DFT results

the ionizing electron–SnCl₂(C₂H₄) collision producing SnCl₂ + C₂H₄⁺ + 2e in the gas phase was studied in CCSD(T)//ωB97X-D3(BJ) (remark: not checked against measurements), where its thermochemical onset at 0 K equals 10.77 eV. V_O near the a-Al₂O₃/a-In₃GaZn₂O₈ interface (site with 1 Al, 1 Ga and 1 In neighbors in amorphous In₃GaZn₂O₈, 0.6 Å away from interface 2) was studied in TASK (remark: one site in one model; shallow levels aren't counted; a lower structure may be missing), where its stable charge state q at EF = EV (amorphous In₃GaZn₂O₈) equals 2 e and its defect charge state with the Fermi level at the conduction band edge of amorphous In₃GaZn₂O₈ equals 0.00 e. An O atom (neighbours Zn at 1.86 Å (which has 4 O), Zn at 1.90 Å (4 O), In at 2.07 Å (5 O); 3.94 Å from the defect) at an O vacancy holding two H (charge 0; as two H on metals; the missing O was bonded to 1 In, 1 Ga and 2 Zn; nearest metals Zn at 1.9 Å, Ga at 1.9 Å, Zn at 2.2 Å, In at 2.8 Å and Ga at 3.4 Å) in amorphous phase of In-Ga-Zn-O with 3:1:2 cation stoichiometry was studied in r2SCAN meta-GGA (remark: not checked against measurements; a learned potential made the glass; with the core hole its sign may differ), where its O 1s binding energy shift without final-state effects, relative to the O average in the defect-free film equals -0.70 eV and its initial-state chemical shift of the O 1s XPS binding energy from the same atom's defect-free value equals -0.97 eV. gaseous B(SiH3)Cl2 (name: dichloro(silyl)borane) was studied in ωB97M-V//ωB97X-D3(BJ) (remark: not checked against measurements), where its VIE equals 10.58 eV, its AIE equals 9.70 eV, its vertical electron affinity (VEA) equals 0.35 eV, its AEA equals 0.75 eV and its vertical detachment energy of the anion equals 1.22 eV.